Formula, Space group, Functional, Energy above hull [meV/atom], Cohesive energy [eV/atom], Density [g/cm³], Formation energy with spin-orbit coupling [eV/atom]
NaCu3Te2, R-3m, r2SCAN, 59, 3.17, 6.29, -0.285